Calculated properties

We ran DFT-r2SCAN on Be4CdZn3S8 [P3m1] and found that its CBM effective mass is 0.50 m_e.

We ran DFT-PBEsol on Mg₂Cd₂ZnTe₅ [R3m] and found that its CBM effective mass is 0.10 m_e.